PET-OMat-S (machine-learned potential) predicts that Hf2V3Ni (R-3m) (on the lattice of Ta2V3Ni) (remark: without LO-TO splitting) has an ω_max(Γ) of 355 1/cm.

HSE06+D3 gives LuHAt2 (P63/mmc) (at 4 GPa) (remark: without LO-TO splitting) an ω_max(Γ) of 964 1/cm.

optB88-vdW+U predicts that CrAlS3 (Cmc21) has a magnetic moment per atom of 0.60 Bohr magnetons per atom.

PET-MAD-S 1.6 (machine-learned potential) gives NbMoRhAl (P4mm) (remark: doubtful: the cell is unstable against strain in DFT) a C44 of 61.73 GPa, a Poisson's ratio (Voigt–Reuss–Hill average) of 0.335, a longitudinal wave velocity of the polycrystalline aggregate of 5.723 km s⁻¹, a transverse wave speed c_T in a polycrystalline solid of 2.852 km s⁻¹ and a Debye temperature derived from elastic moduli of 382.3 K.

LDA gives TiSiC2 (P-4m2) an electron effective mass m* of 0.49 m₀.

MACE-MPA-0 (machine-learned potential) predicts that SrCu3O4 (Cmmm) has a formation energy from the elements of -1.25 eV per atom.

r²SCAN predicts that CaMnS2O8 (C2/m) has a formation energy from the elements of -2.05 eV per atom.

r²SCAN predicts that FeTaF6 (Fm-3m) has a unit-cell parameter a of 8.030 angstrom, a D_calc of 4.500 g cm⁻³, an average nearest-neighbor distance of 1.973 angstrom, a d_min(Ta–first shell) of 1.962 angstrom and a maximum first-shell Ta–neighbour separation r_max of 1.962 angstrom.

GGA-PBEsol predicts that ordered Hg0.75Zn0.25S0.25Te0.75 (R3m) (under biaxial strain of +2.4% in the (11-20) plane, other dimensions fixed) (remark: without LO-TO splitting) has an ω_max(Γ) of 245 1/cm.

vdW-DF2 predicts that PtAg3 (Pm-3m) (+1% uniaxial strain parallel to [001]) has a lowest zone-centre optic mode frequency (negative when imaginary) of 84.22 1/cm.

r²SCAN-L predicts that Nb4InC2Se (P-6m2) has an average DOS within approximately ±0.2 eV of the Fermi level of 0.426 states/eV per atom.

PET-OMat-S (machine-learned potential) predicts that SiGe3S4Se4 (P1) has a VRH shear modulus G of 11.89 GPa, a Young's modulus (Voigt–Reuss–Hill average) of 28.95 GPa, a frequency of the highest optical mode at Γ in the computed cell of 492.2 1/cm, an alloy formation enthalpy from the Cc parent compounds GeSSe and SiSSe of -1.940 meV/atom, a Poisson's ratio (Voigt–Reuss–Hill average) of 0.217 and a longitudinal wave velocity of the polycrystalline aggregate of 3.067 km s⁻¹.

GGA-PBEsol predicts that ordered Sr0.5Ca0.5N2 (C2) has an average DOS within approximately ±0.2 eV of the Fermi level of 0.427 states/eV per atom, a VRH shear modulus G of 34.32 GPa, a Young's modulus (Voigt–Reuss–Hill average) of 88.52 GPa, a Poisson's ratio (Voigt–Reuss–Hill average) of 0.289, a longitudinal wave velocity of the polycrystalline aggregate of 5.577 km s⁻¹ and a transverse wave speed c_T in a polycrystalline solid of 3.036 km s⁻¹.

r²SCAN gives Cu2HfBr6 (R-3) a unit-cell parameter a of 6.758 angstrom, a cell length c of 19.13 angstrom, a D_calc of 5.169 g cm⁻³, an average nearest-neighbor distance of 2.390 angstrom and an average bond length from Cu to its 3 closest atoms of 2.361 angstrom.

r²SCAN predicts that Al2BiAsTe4 (P2/m) has an average DOS within approximately ±0.4 eV of the Fermi level of 0.479 states/eV per atom and a frequency of the highest optical mode at Γ in the computed cell of 225.8 1/cm.

SevenNet-l3i5 (machine-learned potential) predicts that V4SnTe8 (F-43m) has a VRH shear modulus G of 8.42 GPa, a Young's modulus (Voigt–Reuss–Hill average) of 23.34 GPa, a C11 of 41.69 GPa, a C12 of 30.78 GPa, a C44 of 11.25 GPa and a Poisson's ratio (Voigt–Reuss–Hill average) of 0.387.

GGA-PBEsol predicts that Cu2CdSiS2Se2 (Fmm2) (external pressure of 2 GPa) has an average volume per atom of 19.7 Å³ per atom.

GGA-PBEsol gives ordered Cs0.5K0.5CdAs0.75P0.25 (Cm) a transverse wave speed c_T in a polycrystalline solid of 1.969 km s⁻¹ and a Debye temperature derived from elastic moduli of 206.9 K.

r²SCAN+rVV10 predicts that scheelite LuNbO4 (I41/a) has a formation energy from the elements of -3.49 eV per atom.

HSE gives BaW2Se6 (C2/m) (remark: without LO-TO splitting) an ω_max(Γ) of 293 1/cm.

HSE gives ordered Ba1.5Sr0.5ZnPSb (Pm) a formation energy from the elements of -1.03 eV per atom.

AM05 gives NaLa2TaS3O3 (Pc) (remark: doubtful: it includes the strain energy of another functional's geometry) an alloy formation enthalpy from the P21/c parent compounds NaLa2TaO6 and NaLa2TaS6 of 32.65 meV/atom.

r²SCAN+rVV10 predicts that CaAuAg (Imma) has an average DOS within approximately ±0.2 eV of the Fermi level of 0.557 states/eV per atom.

GGA-PBEsol predicts that ordered BeCd0.25Zn0.75Te2 (P3m1) has an electron effective mass m* of 0.34 m₀.

r²SCAN+rVV10 predicts that NbCdI4 (C2/m) has an average DOS within approximately ±0.2 eV of the Fermi level of 0.753 states/eV per atom.

r²SCAN predicts that ordered CdS0.2Se0.8 (R3m) has a formation energy from the elements of -0.77 eV per atom.

PET-OMat-S (machine-learned potential) gives InBNAs (R3m) (applied [1-100]–[0001] shear of +1.5%) an E_strain of 0.388 meV/atom and a shearing stress of 0.511 GPa.

r²SCAN+D3(BJ) gives Sb2SSeTe (P21/m) a formation energy from the elements of -0.23 eV per atom.

GGA-PBEsol predicts that NaGaH4 (F-43m) has a lowest zone-centre optic mode frequency (negative when imaginary) of -360.9 1/cm, an average high-frequency dielectric constant of 3.463, a long-wavelength refractive index n_∞ averaged over polarisation directions of 1.861 and an extraordinary minus ordinary refractive index of 0.000.

GGA-PBEsol predicts that Ga4NP2As (Amm2) has a formation energy from the elements of -0.23 eV per atom.

r²SCAN gives CeCoGe3 (I4mm) (+0.5% uniaxial strain along [100]) a lowest zone-centre optic mode frequency (negative when imaginary) of 102.8 1/cm.

GGA-PBEsol predicts that CuGePTe (R3m) has an average DOS within approximately ±0.2 eV of the Fermi level of 0.326 states/eV per atom, an average electron speed at the Fermi level of 4.406 10⁵ m/s, a VRH shear modulus G of 14.66 GPa, a Young's modulus (Voigt–Reuss–Hill average) of 41.03 GPa, a C11 of 80.96 GPa and a C12 of 69.84 GPa.